Relaxed structures from a DFT study of Ni on Ge's site at the 90° Shockley partial in Ge (Fd-3m)

They can include metastable forms and reference structures, such as a clean host or a free molecule. Learned potentials proposed many of the starting structures, and made any amorphous part.

The defect in the dipole's cell (Ge575Ni, net moment 1.6 μB), relaxed in r2SCAN:
576
Lattice="19.6666 -19.7399 -0.006 21.9507 19.7399 -0.0039 0 0 16.0607" pbc="T T T"
Ge 24.104 -13.556 0.042
Ge 19.496 -12.735 0.041
Ge 26.372 -12.686 0.029
Ge 12.453 -10.291 0.03
Ge 19.461 -10.272 -0.006
Ge 14.79 -9.452 -0.003
Ge 10.131 -6.047 0.049
Ge 32.073 6.04 0.012
Ge 34.407 6.944 0.038
Ge 29.761 10.274 0.019
Ge 15.837 12.701 0.035
Ge 22.714 12.746 0.041
Ge 18.106 13.569 0.045
Ge 25.026 13.565 0.049
Ge 21.938 -16.854 0.11
Ge 17.309 -16.016 0.111
Ge 17.183 -13.555 0.051
Ge 7.802 -6.956 0.052
Ge 10.119 -3.523 0.073
Ge 33.168 -3.005 0.104
Ge 5.278 -2.871 0.118
Ge 36.962 2.879 0.129
Ge 9.037 3.028 0.118
Ge 4.542 3.729 0.107
Ge 18.004 16.023 0.105
Ge 24.921 16.028 0.099
Ge 20.276 16.865 0.11
Ge 39.629 -0.413 0.204
Ge 2.586 0.422 0.209
Ge 4.94 -0.41 0.274
Ge 37.277 0.417 0.268
Ge 32.732 -0.622 0.533
Ge 9.484 0.65 0.55
Ge 30.35 -0.641 1.474
Ge 11.86 0.666 1.491
Ge 25.765 0.427 1.748
Ge 16.444 -0.415 1.76
Ge 23.403 -0.4 1.817
Ge 18.804 0.413 1.821
Ge 29.775 -10.221 1.933
Ge 32.085 -7.081 1.926
Ge 25.23 -6.982 1.936
Ge 20.662 -6.161 1.939
Ge 27.531 -6.175 1.911
Ge 20.776 -3.697 1.896
Ge 27.591 -3.734 1.868
Ge 13.728 -3.633 1.898
Ge 29.904 -3.023 1.851
Ge 16.129 -2.865 1.889
Ge 23.108 -2.854 1.882
Ge 19.098 2.866 1.884
Ge 26.084 2.877 1.873
Ge 12.305 3.048 1.862
Ge 28.493 3.64 1.863
Ge 21.432 3.709 1.891
Ge 14.617 3.756 1.873
Ge 28.548 6.123 1.944
Ge 14.678 6.196 1.917
Ge 21.546 6.172 1.937
Ge 16.978 6.999 1.939
Ge 23.878 6.995 1.942
Ge 10.12 7.104 1.935
Ge 12.432 10.243 1.938
Ge 22.955 -12.729 2.043
Ge 15.967 -10.272 2.011
Ge 22.916 -10.272 1.993
Ge 18.297 -9.455 1.996
Ge 11.29 -9.429 2.04
Ge 25.208 -9.429 1.979
Ge 18.333 -6.988 1.951
Ge 11.303 -6.919 2.045
Ge 34.357 -6.237 2.038
Ge 13.661 -6.118 1.958
Ge 7.849 6.258 2.048
Ge 30.911 6.908 2.023
Ge 17 9.446 1.984
Ge 30.922 9.421 2.033
Ge 23.912 9.462 1.993
Ge 19.292 10.286 1.994
Ge 26.242 10.277 2.003
Ge 19.254 12.744 2.046
Ge 26.215 12.752 2.049
Ge 18.487 -16.845 2.125
Ge 20.779 -16.017 2.112
Ge 13.665 -13.586 2.064
Ge 20.661 -13.559 2.056
Ge 15.991 -12.747 2.053
Ge 6.591 -6.152 2.067
Ge 34.293 -3.802 2.106
Ge 6.509 -3.675 2.111
Ge 36.52 -2.882 2.116
Ge 8.827 -2.771 2.121
Ge 33.384 2.782 2.085
Ge 5.687 2.896 2.125
Ge 35.706 3.679 2.107
Ge 7.91 3.826 2.115
Ge 21.548 13.571 2.055
Ge 21.438 16.03 2.109
Ge 23.732 16.857 2.115
Ge 1.471 -0.417 2.212
Ge 40.742 0.429 2.205
Ge 36.162 -0.43 2.299
Ge 6.05 0.443 2.305
Ge 8.429 -0.328 2.488
Ge 33.783 0.348 2.482
Ge 12.925 -0.315 3.573
Ge 29.286 0.33 3.563
Ge 26.885 -0.407 3.735
Ge 15.323 0.424 3.743
Ge 19.927 -0.417 3.834
Ge 22.28 0.429 3.831
Ge 28.63 -9.437 3.943
Ge 28.632 -7.017 3.923
Ge 30.947 -6.312 3.923
Ge 24.116 -6.142 3.938
Ge 30.949 -3.909 3.887
Ge 17.281 -3.699 3.903
Ge 24.222 -3.681 3.894
Ge 19.64 -2.873 3.899
Ge 26.541 -2.854 3.868
Ge 12.557 -2.765 3.897
Ge 29.648 2.781 3.881
Ge 15.666 2.871 3.872
Ge 22.568 2.885 3.894
Ge 17.983 3.696 3.893
Ge 24.931 3.707 3.89
Ge 11.257 3.933 3.895
Ge 18.093 6.157 3.94
Ge 25.033 6.174 3.946
Ge 11.261 6.335 3.931
Ge 13.576 7.039 3.929
Ge 20.403 6.995 3.949
Ge 13.577 9.46 3.949
Ge 26.372 -12.686 4.044
Ge 19.46 -10.273 4.009
Ge 26.339 -10.251 3.991
Ge 14.791 -9.452 4.015
Ge 21.771 -9.445 3.995
Ge 14.822 -6.967 3.971
Ge 21.805 -6.982 3.952
Ge 17.175 -6.166 3.953
Ge 27.388 6.971 3.959
Ge 20.436 9.458 3.996
Ge 27.417 9.456 4.008
Ge 15.868 10.272 3.995
Ge 22.748 10.283 4.006
Ge 29.758 10.283 4.043
Ge 15.834 12.709 4.049
Ge 21.937 -16.855 4.127
Ge 17.284 -16.019 4.12
Ge 17.178 -13.556 4.069
Ge 24.104 -13.556 4.057
Ge 19.493 -12.737 4.056
Ge 12.452 -10.287 4.051
Ge 7.801 -6.951 4.07
Ge 10.132 -6.047 4.066
Ge 10.119 -3.523 4.088
Ge 33.168 -3.006 4.13
Ge 5.278 -2.872 4.133
Ge 36.923 2.88 4.141
Ge 9.039 3.029 4.133
Ge 32.088 3.529 4.085
Ge 4.542 3.729 4.123
Ge 32.074 6.048 4.057
Ge 34.408 6.948 4.068
Ge 22.714 12.747 4.055
Ge 18.104 13.572 4.059
Ge 25.027 13.566 4.064
Ge 17.999 16.027 4.12
Ge 24.92 16.029 4.113
Ge 20.272 16.868 4.124
Ge 39.622 -0.41 4.218
Ge 2.585 0.423 4.226
Ge 4.94 -0.41 4.289
Ge 37.265 0.421 4.29
Ge 32.723 -0.626 4.567
Ge 9.485 0.65 4.566
Ge 30.343 -0.643 5.505
Ge 11.861 0.666 5.506
Ge 16.444 -0.416 5.774
Ge 23.402 -0.401 5.833
Ge 18.803 0.413 5.834
Ge 25.763 0.427 5.77
Ge 29.776 -10.22 5.949
Ge 32.086 -7.08 5.944
Ge 27.53 -6.176 5.927
Ge 20.776 -3.697 5.911
Ge 27.59 -3.736 5.887
Ge 13.727 -3.633 5.913
Ge 29.903 -3.026 5.872
Ge 16.129 -2.865 5.904
Ge 23.108 -2.854 5.897
Ge 19.094 2.866 5.895
Ge 26.076 2.878 5.897
Ge 12.307 3.048 5.877
Ge 28.481 3.641 5.905
Ge 21.424 3.709 5.901
Ge 14.618 3.756 5.888
Ge 14.679 6.196 5.931
Ge 15.966 -10.273 6.029
Ge 22.916 -10.273 6.008
Ge 18.296 -9.455 6.012
Ge 25.207 -9.429 5.994
Ge 18.332 -6.988 5.967
Ge 25.23 -6.983 5.952
Ge 20.662 -6.161 5.954
Ge 13.66 -6.118 5.974
Ge 28.544 6.125 5.968
Ge 21.545 6.172 5.951
Ge 16.979 7 5.952
Ge 23.875 6.997 5.959
Ge 10.121 7.104 5.951
Ge 17.001 9.447 5.997
Ge 23.91 9.463 6.008
Ge 12.432 10.243 5.954
Ge 19.292 10.288 6.009
Ge 26.241 10.279 6.021
Ge 18.469 -16.846 6.139
Ge 20.767 -16.019 6.124
Ge 13.661 -13.583 6.096
Ge 20.659 -13.56 6.07
Ge 15.989 -12.747 6.072
Ge 22.954 -12.73 6.057
Ge 11.288 -9.429 6.063
Ge 11.302 -6.919 6.062
Ge 34.357 -6.234 6.058
Ge 6.591 -6.15 6.084
Ge 34.293 -3.799 6.132
Ge 6.508 -3.673 6.126
Ge 36.519 -2.88 6.134
Ge 8.827 -2.771 6.136
Ge 5.691 2.896 6.139
Ge 35.694 3.682 6.142
Ge 7.912 3.827 6.129
Ge 7.85 6.259 6.063
Ge 30.905 6.915 6.059
Ge 30.919 9.425 6.056
Ge 19.253 12.746 6.061
Ge 26.215 12.753 6.064
Ge 21.548 13.572 6.069
Ge 21.435 16.031 6.123
Ge 23.729 16.858 6.13
Ge 1.467 -0.416 6.226
Ge 40.734 0.43 6.221
Ge 33.373 2.789 6.188
Ge 36.155 -0.428 6.324
Ge 6.051 0.443 6.319
Ge 8.43 -0.327 6.503
Ge 33.773 0.345 6.515
Ge 12.926 -0.314 7.588
Ge 29.283 0.339 7.591
Ge 19.924 -0.418 7.848
Ge 26.884 -0.406 7.756
Ge 15.324 0.424 7.758
Ge 22.276 0.428 7.846
Ge 28.634 -7.015 7.94
Ge 30.949 -6.307 7.941
Ge 30.953 -3.902 7.908
Ge 17.28 -3.699 7.918
Ge 24.221 -3.682 7.91
Ge 19.638 -2.874 7.913
Ge 26.539 -2.853 7.886
Ge 12.557 -2.765 7.912
Ge 29.635 2.792 7.927
Ge 15.668 2.871 7.887
Ge 22.554 2.884 7.903
Ge 17.986 3.696 7.908
Ge 24.907 3.708 7.902
Ge 11.258 3.932 7.91
Ge 11.262 6.335 7.946
Ge 13.577 7.038 7.944
Ge 19.46 -10.274 8.025
Ge 26.34 -10.25 8.006
Ge 14.788 -9.452 8.033
Ge 21.771 -9.445 8.01
Ge 28.631 -9.436 7.958
Ge 14.822 -6.968 7.987
Ge 21.805 -6.983 7.967
Ge 17.174 -6.166 7.969
Ge 24.115 -6.142 7.953
Ge 18.093 6.157 7.955
Ge 25.03 6.174 7.961
Ge 20.404 6.994 7.964
Ge 27.385 6.971 7.984
Ge 13.578 9.458 7.964
Ge 20.437 9.457 8.011
Ge 27.416 9.455 8.024
Ge 15.87 10.268 8.009
Ge 22.748 10.283 8.021
Ge 21.938 -16.854 8.136
Ge 17.278 -16.019 8.143
Ge 17.179 -13.557 8.088
Ge 24.105 -13.556 8.071
Ge 19.493 -12.737 8.071
Ge 26.372 -12.685 8.058
Ge 12.451 -10.291 8.072
Ge 7.8 -6.951 8.086
Ge 10.131 -6.047 8.082
Ge 10.119 -3.523 8.104
Ge 5.277 -2.871 8.148
Ge 9.04 3.029 8.148
Ge 4.542 3.729 8.134
Ge 32.06 6.053 8.097
Ge 34.401 6.943 8.1
Ge 29.756 10.283 8.065
Ge 15.836 12.704 8.063
Ge 22.714 12.747 8.07
Ge 18.104 13.573 8.075
Ge 25.026 13.567 8.079
Ge 17.998 16.029 8.139
Ge 24.92 16.029 8.128
Ge 20.271 16.868 8.141
Ge 33.17 -2.991 8.156
Ge 39.62 -0.409 8.236
Ge 2.585 0.423 8.238
Ge 36.912 2.879 8.172
Ge 32.077 3.537 8.201
Ge 4.94 -0.41 8.302
Ge 37.262 0.421 8.312
Ge 32.72 -0.607 8.607
Ge 9.485 0.65 8.581
Ge 30.335 -0.634 9.537
Ge 11.861 0.666 9.521
Ge 16.445 -0.415 9.79
Ge 23.397 -0.404 9.847
Ge 25.754 0.424 9.789
Ge 27.529 -6.177 9.942
Ge 20.773 -3.698 9.925
Ge 27.588 -3.737 9.903
Ge 13.727 -3.633 9.928
Ge 29.899 -3.021 9.888
Ge 16.129 -2.865 9.919
Ge 23.104 -2.856 9.912
Ge 18.804 0.413 9.85
Ge 19.097 2.867 9.913
Ge 26.046 2.876 9.899
Ge 12.307 3.048 9.893
Ge 28.431 3.623 9.94
Ge 21.428 3.708 9.921
Ge 14.619 3.755 9.904
Ge 14.679 6.196 9.947
Ge 15.968 -10.273 10.045
Ge 22.916 -10.273 10.023
Ge 29.775 -10.222 9.964
Ge 18.297 -9.454 10.027
Ge 25.207 -9.43 10.009
Ge 32.087 -7.083 9.96
Ge 18.332 -6.988 9.982
Ge 25.229 -6.983 9.967
Ge 20.661 -6.161 9.969
Ge 13.659 -6.119 9.99
Ge 28.551 6.111 9.978
Ge 21.545 6.172 9.967
Ge 16.98 6.999 9.968
Ge 23.875 6.996 9.976
Ge 10.12 7.103 9.966
Ge 17.001 9.446 10.012
Ge 23.911 9.462 10.023
Ge 12.432 10.242 9.969
Ge 19.293 10.285 10.023
Ge 26.241 10.279 10.037
Ge 18.484 -16.845 10.149
Ge 20.776 -16.017 10.135
Ge 13.664 -13.588 10.125
Ge 20.661 -13.559 10.085
Ge 15.989 -12.746 10.088
Ge 22.955 -12.73 10.072
Ge 11.284 -9.432 10.081
Ge 11.302 -6.921 10.077
Ge 34.359 -6.241 10.071
Ge 6.59 -6.149 10.099
Ge 34.296 -3.81 10.145
Ge 6.508 -3.673 10.141
Ge 7.91 3.826 10.143
Ge 7.849 6.258 10.078
Ge 30.917 6.9 10.12
Ge 30.917 9.413 10.073
Ge 19.255 12.743 10.074
Ge 26.214 12.753 10.08
Ge 21.549 13.571 10.084
Ge 21.438 16.03 10.138
Ge 23.731 16.857 10.144
Ge 36.518 -2.877 10.154
Ge 8.827 -2.771 10.151
Ge 1.471 -0.418 10.239
Ge 40.742 0.429 10.234
Ge 5.688 2.896 10.153
Ge 35.67 3.674 10.177
Ge 36.147 -0.422 10.346
Ge 6.05 0.443 10.334
Ge 33.317 2.846 10.388
Ge 8.43 -0.327 10.518
Ge 33.77 0.376 10.555
Ge 12.926 -0.314 11.603
Ge 29.266 0.396 11.593
Ge 26.891 -0.411 11.766
Ge 15.324 0.424 11.773
Ge 29.776 2.845 11.847
Ge 30.948 -3.911 11.92
Ge 17.28 -3.698 11.934
Ge 24.217 -3.685 11.924
Ge 19.639 -2.873 11.929
Ge 26.531 -2.853 11.898
Ge 12.557 -2.764 11.928
Ge 19.926 -0.417 11.864
Ge 22.278 0.429 11.862
Ge 15.668 2.871 11.903
Ge 22.56 2.885 11.927
Ge 17.986 3.696 11.925
Ge 24.916 3.706 11.923
Ge 11.257 3.932 11.925
Ge 19.462 -10.272 12.04
Ge 26.338 -10.252 12.022
Ge 14.786 -9.455 12.045
Ge 21.772 -9.445 12.025
Ge 28.629 -9.439 11.973
Ge 14.822 -6.969 12.001
Ge 21.804 -6.983 11.982
Ge 28.631 -7.019 11.954
Ge 30.945 -6.313 11.955
Ge 17.174 -6.166 11.983
Ge 24.113 -6.144 11.968
Ge 18.093 6.157 11.971
Ge 25.034 6.173 11.977
Ge 11.261 6.334 11.961
Ge 13.577 7.038 11.959
Ge 20.404 6.994 11.98
Ge 27.39 6.968 11.989
Ge 13.579 9.458 11.979
Ge 20.437 9.457 12.027
Ge 27.417 9.452 12.038
Ge 15.87 10.267 12.025
Ge 22.749 10.282 12.036
Ge 17.305 -16.016 12.149
Ge 17.185 -13.555 12.099
Ge 24.104 -13.557 12.087
Ge 19.497 -12.735 12.086
Ge 26.371 -12.687 12.074
Ge 12.452 -10.305 12.082
Ge 7.799 -6.95 12.101
Ge 10.131 -6.046 12.096
Ge 10.119 -3.522 12.119
Ge 32.084 5.823 12.064
Ge 34.351 6.925 12.101
Ge 29.756 10.286 12.074
Ge 15.837 12.702 12.078
Ge 22.714 12.746 12.085
Ge 18.106 13.568 12.088
Ge 25.026 13.566 12.094
Ge 18.004 16.023 12.149
Ge 24.92 16.028 12.144
Ge 21.938 -16.855 12.152
Ge 33.169 -3.014 12.165
Ge 5.278 -2.871 12.163
Ge 39.628 -0.411 12.248
Ge 36.952 2.894 12.177
Ge 9.038 3.029 12.163
Ni 32.024 3.47 12.209
Ge 4.542 3.728 12.15
Ge 20.276 16.866 12.155
Ge 4.939 -0.41 12.318
Ge 2.585 0.422 12.254
Ge 37.281 0.428 12.319
Ge 32.732 -0.64 12.611
Ge 9.484 0.65 12.596
Ge 30.338 -0.631 13.507
Ge 11.861 0.666 13.536
Ge 16.445 -0.415 13.806
Ge 25.759 0.428 13.792
Ge 20.774 -3.697 13.941
Ge 27.586 -3.737 13.912
Ge 13.728 -3.633 13.943
Ge 29.893 -3.013 13.893
Ge 16.129 -2.865 13.935
Ge 23.106 -2.854 13.927
Ge 23.401 -0.402 13.863
Ge 18.804 0.413 13.866
Ge 19.097 2.867 13.931
Ge 26.082 2.876 13.918
Ge 12.306 3.048 13.908
Ge 28.492 3.629 13.86
Ge 21.428 3.708 13.938
Ge 14.618 3.755 13.919
Ge 22.916 -10.273 14.039
Ge 29.775 -10.222 13.979
Ge 18.298 -9.453 14.041
Ge 25.207 -9.43 14.024
Ge 32.087 -7.084 13.973
Ge 18.333 -6.987 13.996
Ge 25.228 -6.984 13.981
Ge 20.662 -6.16 13.984
Ge 27.528 -6.177 13.956
Ge 13.66 -6.119 14.003
Ge 33.429 2.81 13.966
Ge 28.558 6.11 13.987
Ge 14.679 6.196 13.963
Ge 21.546 6.172 13.984
Ge 30.929 6.882 14.024
Ge 16.979 6.998 13.984
Ge 23.876 6.995 13.989
Ge 10.12 7.103 13.981
Ge 17.001 9.445 14.029
Ge 23.911 9.462 14.039
Ge 12.432 10.241 13.984
Ge 19.293 10.286 14.039
Ge 26.241 10.277 14.049
Ge 13.669 -13.594 14.099
Ge 20.662 -13.56 14.101
Ge 15.99 -12.745 14.099
Ge 22.955 -12.73 14.088
Ge 15.97 -10.272 14.056
Ge 11.286 -9.431 14.083
Ge 11.302 -6.92 14.09
Ge 34.361 -6.246 14.087
Ge 6.589 -6.149 14.114
Ge 7.849 6.258 14.093
Ge 30.925 9.404 14.069
Ge 19.254 12.743 14.091
Ge 26.215 12.751 14.096
Ge 21.549 13.57 14.1
Ge 18.487 -16.845 14.166
Ge 20.778 -16.018 14.153
Ge 34.303 -3.815 14.154
Ge 6.508 -3.673 14.158
Ge 36.527 -2.886 14.162
Ge 8.827 -2.771 14.166
Ge 40.743 0.429 14.249
Ge 5.687 2.895 14.169
Ge 35.73 3.671 14.185
Ge 7.909 3.826 14.159
Ge 21.439 16.029 14.153
Ge 23.732 16.857 14.16
Ge 1.472 -0.417 14.256
Ge 36.164 -0.437 14.343
Ge 6.049 0.442 14.349
Ge 8.429 -0.327 14.533
Ge 33.809 0.385 14.522
Ge 12.925 -0.314 15.619
Ge 29.287 0.339 15.599
Ge 26.888 -0.405 15.775
Ge 15.324 0.424 15.789
Ge 30.948 -3.905 15.924
Ge 17.28 -3.699 15.949
Ge 24.222 -3.681 15.939
Ge 19.639 -2.873 15.944
Ge 26.539 -2.852 15.912
Ge 12.557 -2.765 15.943
Ge 19.926 -0.418 15.88
Ge 22.279 0.428 15.876
Ge 29.656 2.794 15.884
Ge 15.668 2.871 15.919
Ge 22.567 2.884 15.941
Ge 17.985 3.697 15.941
Ge 24.929 3.706 15.932
Ge 11.256 3.932 15.941
Ge 26.339 -10.251 16.037
Ge 21.772 -9.444 16.041
Ge 28.63 -9.437 15.988
Ge 14.823 -6.967 16.016
Ge 21.805 -6.981 15.997
Ge 28.632 -7.017 15.968
Ge 30.946 -6.309 15.966
Ge 17.175 -6.166 15.998
Ge 24.115 -6.141 15.983
Ge 32.112 3.521 16.02
Ge 18.093 6.157 15.987
Ge 25.036 6.172 15.99
Ge 11.261 6.334 15.977
Ge 13.576 7.038 15.974
Ge 20.403 6.995 15.995
Ge 27.392 6.967 15.996
Ge 13.578 9.457 15.994
Ge 20.436 9.457 16.043
Ge 15.87 10.266 16.042
Ge 27.419 9.452 16.051
Ge 22.748 10.282 16.052
